DFT results

compound; symmetry; case; method; remark; result
MgMnSe2; #123; 3 + 3 superlattice; HISS; not the ground state; theoretical bandgap energy 1.72 eV
CsLaCdS3; Cmcm; -; SOGGA; -; formation energy -1.45 eV per atom
CoSbTi2; #11; -; GGA-PBEsol; -; formation energy -0.44 eV per atom
NbS2Se2Ta; #8; 1 + 1 superlattice; HSE06+D3(BJ); -; density of states within about 0.4 eV of the Fermi energy 0.388 states/eV per atom
B2VW; #44; -; PET-OMat-S (machine-learned potential); -; frequency of the highest optical mode at Γ in the computed cell 660.4 1/cm
Co2TaTi; #47; 3 + 3 superlattice; PBEsol+DMFT; -; "largest screened d-shell local moment in the paramagnetic phase 0.513 Bohr magnetons; maximum short-time (τ = 0) d-shell moment 1.619 Bohr magnetons; m*/m_band 1.619"
Cd2SSe4Te; #12; 1 + 1 superlattice; SevenNet-0 (machine-learned potential); -; average volume per atom 25.8 Å3/atom
ordered Zr0.5Hf0.5O2; #88; -; HLE17; doubtful: a label or description may not fit the structure that was computed; "onset of the high-absorption region (α ≥ 10/μm) 4.860 eV; reflectance R at λ = 589 nm 14.81 %; refractive index at 589 nm 2.251; optical extinction coefficient at a wavelength of 589 nm 0.000; refractive index at 193 nm 2.839; optical extinction coefficient at a wavelength of 193 nm 1.090"
boron monoselenide; -; 2D form, two layers, turned 180°, Se over Se; r2SCAN+rVV10; -; IP 5.78 eV
ordered Cr2As0.5P0.5; #129; 2 + 2 superlattice; PET-OMat-S (machine-learned potential); not the ground state; formation energy 0.06 eV per atom
Au4FeNi2Ru; #99; 1 + 1 superlattice; r2SCAN meta-GGA; doubtful: the cells may be in different spin or electronic states, so their differences needn't come from the stated change; average volume per atom 14.8 Å3/atom
Al3MoRh2; #123; -; GGA-PBEsol; -; "density of states within about 0.4 eV of the Fermi energy 0.588 states/eV per atom; electron spin polarization in an energy window around E_F 5.87 %; maximum atom-resolved spin moment 0.260 Bohr magnetons"